DFT results

At the r2SCAN, of the electrons alone, at long wavelengths level, AcCuSnSe3 [Cmcm, orthorhombic] shows a birefringence of 0.259 and a refr. index of 3.206.
At the Boltzmann equation in r2SCAN+rVV10 level, MgPdS2Cl2 [P-3m1, trigonal] (temperature: 300) shows a mean κ_lat at T = 300 K obtained by solving the phonon Boltzmann equation with r2SCAN force constants of 23.01 W m-1 K-1, a lowest directional κL at 300 K (r2SCAN, phonon BTE) of 0.90 W m-1 K-1, a ratio of the largest to the smallest principal lattice thermal conductivity at 300 K in r2SCAN with van der Waals interactions of 38.0, an average frequency-normalised phonon broadening at 300 K from r2SCAN including dispersion interactions of 1.1 % and a coherence fraction κC/(κP + κC) at 300 K from r2SCAN BTE calculations of 0.0 %.
At the DD-r2SCANH with spin-orbit coupling level, Na2Tl2SiSe4 [C2/c, monoclinic] shows a calculated bandgap energy of 2.94 eV.
According to r2SCAN+rVV10, Sr2ZnO2I2 [C2/m, monoclinic] has a ρ of 5.14 g/cc, an E_hull (compound itself excluded from the hull) of -6 meV per atom and a crystal binding energy relative to isolated atoms of 4.24 eV/atom.